{"compound": "monoclinic BaHCl2", "space_group": "P2/m, #10", "method": "PET-MAD-S 1.6 (machine-learned potential)", "volume [Å³/atom]": 25.0}
{"compound": "monoclinic PdTi4Hf2Sb", "space_group": "Pm, #6", "method": "GGA-PBEsol", "volume [Å³/atom]": 17.6}